Simulation summary

- VMnCo<sub>4</sub>Ga<sub>2</sub> (space group R-3m), R-3m configuration, 100% heteroatomic pairs: PBEsol+DMFT largest local d moment surviving at long times in the paramagnet 3.383 μ_B, maximum instantaneous local moment of a d shell 3.571 μ_B